{"compound": "MnTe(112̄0) surface", "space_group": "P6₃/mmc", "system": "thickness t = 8.3 Å", "method": "PET-OMat-S (machine-learned potential)", "remark": "not the ground state", "surface energy [J/m2]": 0.4}